Computed values

When a free-standing 0.95 nm thick (110) film of Ir in Fm-3m (7 atomic layers, 300 K, current along [1-10]) is calculated with DFT-r2SCAN (remark: not checked against measurements), the ballistic Landauer conductance per unit width at μ − E_F = -0.2 eV is 20.1 G₀/nm, the ballistic Landauer conductance per unit width at μ − E_F = -0.1 eV is 20.7 G₀/nm, the ballistic Landauer conductance per unit width at μ − E_F = +0.1 eV is 18.9 G₀/nm and the ballistic Landauer conductance per unit width at μ − E_F = +0.2 eV is 19.4 G₀/nm.